With PBEsol, we obtain for a (11-20)-oriented surface of hexagonal NbCrAlC [P-6m2] (6.0-Å-thick slab) a DOS within ~0.2 eV of EF of 0.667 states/eV per atom, a near-EF spin polarization of 11.50 % and a maximum local spin moment of 1.638 μB.